DFT results

compound & case & method & remark & E$_{EA}$ from the bulk CB edge on the high-vacuum-level side of the film [eV] & EA (bulk band edge, lower-vacuum-level surface) [eV] \\
\hline
a free-standing (111) film of 2 cation layers cut from non-polar orthorhombic (Pbcn) Hf0.5Zr0.5O2 & indexed on a 4.9 × 5.7 × 5.2 Å cell, Hf and Zr in alternate planes, bare & HSE06 on r2SCAN+rVV10 geometries & not checked against measurements; it may have no barrier to the lower form; only metastable; the k-mesh can miss a band edge & 2.04 & 1.80 \\